{"compound": "RbMnBr3", "space_group": "P63/mmc", "method": "r2SCAN+U+rVV10 and HSE06", "wavenumber ν̃ of the most intense IR line [cm⁻¹]": 193, "integrated molar absorption coefficient of the strongest IR band [km/mol]": 192, "sum of IR intensities [km/mol]": 479, "wavenumber of the highest-lying longitudinal polar phonon [cm⁻¹]": 220}
{"compound": "ZnGa4As4S", "space_group": "R3m", "method": "r2SCAN", "wavenumber ν̃ of the most intense IR line [cm⁻¹]": 273, "integrated molar absorption coefficient of the strongest IR band [km/mol]": 854, "sum of IR intensities [km/mol]": 2308, "wavenumber of the highest-lying longitudinal polar phonon [cm⁻¹]": 360}
{"compound": "AgSrSbSe3", "space_group": "P21/m", "method": "r2SCAN+rVV10 and r2SCAN", "wavenumber ν̃ of the most intense IR line [cm⁻¹]": 31, "integrated molar absorption coefficient of the strongest IR band [km/mol]": 718, "sum of IR intensities [km/mol]": 2207, "wavenumber of the highest-lying longitudinal polar phonon [cm⁻¹]": 197}
{"compound": "kappa-Ga2O3", "space_group": "Pna21", "method": "r2SCAN", "wavenumber ν̃ of the most intense IR line [cm⁻¹]": 456, "integrated molar absorption coefficient of the strongest IR band [km/mol]": 238, "sum of IR intensities [km/mol]": 3405, "wavenumber of the highest-lying longitudinal polar phonon [cm⁻¹]": 778}
{"compound": "antifluorite sodium telluride", "method": "r2SCAN+rVV10 and r2SCAN", "wavenumber ν̃ of the most intense IR line [cm⁻¹]": 145, "integrated molar absorption coefficient of the strongest IR band [km/mol]": 333, "sum of IR intensities [km/mol]": 333, "wavenumber of the highest-lying longitudinal polar phonon [cm⁻¹]": 190}
{"compound": "Cs2HgPdCl6", "space_group": "I4/mmm", "method": "r2SCAN+rVV10 and r2SCAN", "wavenumber ν̃ of the most intense IR line [cm⁻¹]": 314, "integrated molar absorption coefficient of the strongest IR band [km/mol]": 554, "sum of IR intensities [km/mol]": 981, "wavenumber of the highest-lying longitudinal polar phonon [cm⁻¹]": 339}
{"compound": "As2P", "space_group": "Cm", "method": "r2SCAN+rVV10 and r2SCAN", "wavenumber ν̃ of the most intense IR line [cm⁻¹]": 317, "integrated molar absorption coefficient of the strongest IR band [km/mol]": 11.8, "sum of IR intensities [km/mol]": 35.7, "wavenumber of the highest-lying longitudinal polar phonon [cm⁻¹]": 384}
{"compound": "AgBa3SbO6", "space_group": "R-3c", "method": "r2SCAN", "wavenumber ν̃ of the most intense IR line [cm⁻¹]": 336, "integrated molar absorption coefficient of the strongest IR band [km/mol]": 1695, "sum of IR intensities [km/mol]": 7052, "wavenumber of the highest-lying longitudinal polar phonon [cm⁻¹]": 590}
{"compound": "chalcopyrite copper aluminum ditelluride", "method": "r2SCAN+rVV10 and r2SCAN", "wavenumber ν̃ of the most intense IR line [cm⁻¹]": 318, "integrated molar absorption coefficient of the strongest IR band [km/mol]": 323, "sum of IR intensities [km/mol]": 770, "wavenumber of the highest-lying longitudinal polar phonon [cm⁻¹]": 334}
{"compound": "MnSr2SbO6", "space_group": "I4/m", "method": "r2SCAN+U and HSE06", "wavenumber ν̃ of the most intense IR line [cm⁻¹]": 633, "integrated molar absorption coefficient of the strongest IR band [km/mol]": 3013, "sum of IR intensities [km/mol]": 8667, "wavenumber of the highest-lying longitudinal polar phonon [cm⁻¹]": 778}
{"compound": "ZnBaB2O5", "space_group": "C2", "method": "r2SCAN", "wavenumber ν̃ of the most intense IR line [cm⁻¹]": 1349, "integrated molar absorption coefficient of the strongest IR band [km/mol]": 2294, "sum of IR intensities [km/mol]": 6344, "wavenumber of the highest-lying longitudinal polar phonon [cm⁻¹]": 1472}
{"compound": "Cu2O", "space_group": "I41/amd", "method": "r2SCAN", "wavenumber ν̃ of the most intense IR line [cm⁻¹]": 645, "integrated molar absorption coefficient of the strongest IR band [km/mol]": 465, "sum of IR intensities [km/mol]": 782, "wavenumber of the highest-lying longitudinal polar phonon [cm⁻¹]": 662}
{"compound": "Cr2Ti4O11", "space_group": "P-1", "method": "r2SCAN+U and HSE06", "wavenumber ν̃ of the most intense IR line [cm⁻¹]": 220, "integrated molar absorption coefficient of the strongest IR band [km/mol]": 4758, "sum of IR intensities [km/mol]": 29274, "wavenumber of the highest-lying longitudinal polar phonon [cm⁻¹]": 827}
{"compound": "Fe-1212 (FeCu2YSr2O7)", "space_group": "Ima2", "method": "r2SCAN+U and HSE06", "wavenumber ν̃ of the most intense IR line [cm⁻¹]": 610, "integrated molar absorption coefficient of the strongest IR band [km/mol]": 967, "sum of IR intensities [km/mol]": 8407, "wavenumber of the highest-lying longitudinal polar phonon [cm⁻¹]": 708}
{"compound": "Al2HgS4", "space_group": "I-4", "method": "r2SCAN", "wavenumber ν̃ of the most intense IR line [cm⁻¹]": 417, "integrated molar absorption coefficient of the strongest IR band [km/mol]": 1038, "sum of IR intensities [km/mol]": 3113, "wavenumber of the highest-lying longitudinal polar phonon [cm⁻¹]": 494}
{"compound": "LiRbCl2", "space_group": "Cmcm", "method": "r2SCAN+rVV10 and r2SCAN", "wavenumber ν̃ of the most intense IR line [cm⁻¹]": 305, "integrated molar absorption coefficient of the strongest IR band [km/mol]": 200, "sum of IR intensities [km/mol]": 678, "wavenumber of the highest-lying longitudinal polar phonon [cm⁻¹]": 426}
{"compound": "C12H14CuN4O5", "space_group": "C2", "method": "r2SCAN+rVV10 and HSE06", "wavenumber ν̃ of the most intense IR line [cm⁻¹]": 3359, "integrated molar absorption coefficient of the strongest IR band [km/mol]": 3178, "sum of IR intensities [km/mol]": 16119, "wavenumber of the highest-lying longitudinal polar phonon [cm⁻¹]": 3589}
{"compound": "KS3", "space_group": "P21/c", "method": "r2SCAN+rVV10 and r2SCAN", "wavenumber ν̃ of the most intense IR line [cm⁻¹]": 496, "integrated molar absorption coefficient of the strongest IR band [km/mol]": 51.2, "sum of IR intensities [km/mol]": 355, "wavenumber of the highest-lying longitudinal polar phonon [cm⁻¹]": 511}
{"compound": "AgSnF6", "space_group": "P-1", "method": "PBEsol+U", "wavenumber ν̃ of the most intense IR line [cm⁻¹]": 493, "integrated molar absorption coefficient of the strongest IR band [km/mol]": 609, "sum of IR intensities [km/mol]": 2000, "wavenumber of the highest-lying longitudinal polar phonon [cm⁻¹]": 627}
{"compound": "IrTi3Sr4O12", "space_group": "P4/m", "method": "r2SCAN+U and HSE06", "wavenumber ν̃ of the most intense IR line [cm⁻¹]": 186, "integrated molar absorption coefficient of the strongest IR band [km/mol]": 6680, "sum of IR intensities [km/mol]": 37078, "wavenumber of the highest-lying longitudinal polar phonon [cm⁻¹]": 791}
{"compound": "WSrON2", "space_group": "P1", "method": "r2SCAN", "wavenumber ν̃ of the most intense IR line [cm⁻¹]": 743, "integrated molar absorption coefficient of the strongest IR band [km/mol]": 1868, "sum of IR intensities [km/mol]": 12018, "wavenumber of the highest-lying longitudinal polar phonon [cm⁻¹]": 1054}
{"compound": "sodium yttrium bromide", "space_group": "P21/c", "method": "r2SCAN+rVV10 and r2SCAN", "wavenumber ν̃ of the most intense IR line [cm⁻¹]": 194, "integrated molar absorption coefficient of the strongest IR band [km/mol]": 190, "sum of IR intensities [km/mol]": 1308, "wavenumber of the highest-lying longitudinal polar phonon [cm⁻¹]": 241}
{"compound": "TiHf2Ba3O9", "space_group": "P-3m1", "method": "r2SCAN", "wavenumber ν̃ of the most intense IR line [cm⁻¹]": 157, "integrated molar absorption coefficient of the strongest IR band [km/mol]": 8039, "sum of IR intensities [km/mol]": 21608, "wavenumber of the highest-lying longitudinal polar phonon [cm⁻¹]": 795}
{"compound": "NiMgO2", "space_group": "R-3m", "method": "r2SCAN+U and HSE06", "wavenumber ν̃ of the most intense IR line [cm⁻¹]": 405, "integrated molar absorption coefficient of the strongest IR band [km/mol]": 1498, "sum of IR intensities [km/mol]": 2307, "wavenumber of the highest-lying longitudinal polar phonon [cm⁻¹]": 674}
{"compound": "BaMgCr2O8", "space_group": "P-3m1", "method": "r2SCAN", "wavenumber ν̃ of the most intense IR line [cm⁻¹]": 939, "integrated molar absorption coefficient of the strongest IR band [km/mol]": 4035, "sum of IR intensities [km/mol]": 7186, "wavenumber of the highest-lying longitudinal polar phonon [cm⁻¹]": 1030}
{"compound": "CdIn2SiAs4", "space_group": "I-42m", "method": "r2SCAN+rVV10 and r2SCAN", "wavenumber ν̃ of the most intense IR line [cm⁻¹]": 377, "integrated molar absorption coefficient of the strongest IR band [km/mol]": 553, "sum of IR intensities [km/mol]": 1786, "wavenumber of the highest-lying longitudinal polar phonon [cm⁻¹]": 385}
{"compound": "GaLaSe2", "space_group": "Cm", "method": "r2SCAN+rVV10 and r2SCAN", "wavenumber ν̃ of the most intense IR line [cm⁻¹]": 145, "integrated molar absorption coefficient of the strongest IR band [km/mol]": 179, "sum of IR intensities [km/mol]": 1104, "wavenumber of the highest-lying longitudinal polar phonon [cm⁻¹]": 241}
{"compound": "CaTe2O5", "space_group": "P21/c", "method": "r2SCAN", "wavenumber ν̃ of the most intense IR line [cm⁻¹]": 649, "integrated molar absorption coefficient of the strongest IR band [km/mol]": 562, "sum of IR intensities [km/mol]": 5532, "wavenumber of the highest-lying longitudinal polar phonon [cm⁻¹]": 796}
{"compound": "aluminum nitride", "space_group": "Fm-3m", "method": "r2SCAN", "wavenumber ν̃ of the most intense IR line [cm⁻¹]": 466, "integrated molar absorption coefficient of the strongest IR band [km/mol]": 2793, "sum of IR intensities [km/mol]": 2793, "wavenumber of the highest-lying longitudinal polar phonon [cm⁻¹]": 904, "lab value": "AlN (P63mc): zone-centre LO phonon = 111 meV (E1)"}
{"compound": "RhBiSr3O6", "space_group": "R-3c", "method": "r2SCAN", "wavenumber ν̃ of the most intense IR line [cm⁻¹]": 451, "integrated molar absorption coefficient of the strongest IR band [km/mol]": 1632, "sum of IR intensities [km/mol]": 7361, "wavenumber of the highest-lying longitudinal polar phonon [cm⁻¹]": 560}
{"compound": "half-Heusler SnPtTi", "space_group": "F-43m", "method": "r2SCAN", "wavenumber ν̃ of the most intense IR line [cm⁻¹]": 217, "integrated molar absorption coefficient of the strongest IR band [km/mol]": 533, "sum of IR intensities [km/mol]": 825, "wavenumber of the highest-lying longitudinal polar phonon [cm⁻¹]": 239}
{"compound": "Cr2Ga4O9", "space_group": "P-3c1", "method": "r2SCAN+U and HSE06", "wavenumber ν̃ of the most intense IR line [cm⁻¹]": 503, "integrated molar absorption coefficient of the strongest IR band [km/mol]": 4076, "sum of IR intensities [km/mol]": 11482, "wavenumber of the highest-lying longitudinal polar phonon [cm⁻¹]": 730}